We ran PET-OMat-S (machine-learned potential) on MgZn7S6Se2 (P3m1, trigonal) (-1.5% biaxial strain in the (0001) plane) and found that its average volume per atom is 21 Å3/atom.
When LiInTe2 (R3m, rhombohedral) is calculated with GGA-PBE, the bulk modulus B is 26 GPa.
We ran r²SCAN on ZrNbMo2N4 (P2/m, monoclinic) (-1.5% biaxial strain in the (001) plane) and found that its average volume per atom is 10 Å3/atom.
We ran r²SCAN on a 2D slab of WSe2 (+1% biaxial strain in its plane) (remark: without LO-TO splitting) and found that its highest Γ-point phonon frequency is 304 cm⁻¹.